Computed values

Calculations on CoRuGeSi in P4mm (-1% biaxial strain in the (110) plane) with DFT (PBEsol) yield a density of states within about 0.2 eV of the Fermi energy of 0.712 states/eV per atom, an average v_F of 2.381 10⁵ m/s, an elastic strain energy of 3.667 meV/atom and an avg. in-plane stress (+ = tension) of -4.591 GPa.
With HSE06 hybrid DFT, we obtain for a two-dimensional structure of titanium chromium chloride (TiCrCl6) an ionisation energy of 6.66 eV.
With DFT (PBE), we obtain for niobium arsenide (NbAs) in I41md (on the lattice of NbP) an isotropic shear modulus μ (Hill approximation) of 106.5 GPa, an E_VRH of 279.8 GPa, an elastic constant C11 of 384.9 GPa, an elastic constant C12 of 229.5 GPa, an elastic constant C13 of 190.4 GPa and an elastic constant C33 of 298.7 GPa.
Calculations on cadmium tin oxide (CdSn3O4) in P4mm with PBE+D3(BJ) yield a directionally averaged hole effective mass (harmonic mean) of 0.936 m₀.
Calculations on Ti2MoCN2 in Imm2 with PET-MAD-S 1.6 (machine-learned potential) (remark: without LO-TO splitting) yield a highest phonon wavenumber at q = 0 (without LO–TO splitting) of 666 1/cm.
Calculations on SnGe2SiO8 in Pmmm with SevenNet-l3i5 (machine-learned potential) yield an atomic volume of 10.0 Å^3/atom.
With r2SCAN meta-GGA, we obtain for a two-dimensional structure of Sb2S3 (+2.25% biaxial strain in its plane) an ionisation energy of 5.59 eV.
With MS2, we obtain for zinc-blende GaBi (+1.6% uniaxial strain along [001], other dimensions held) a calculated energy band gap of 0.00 eV.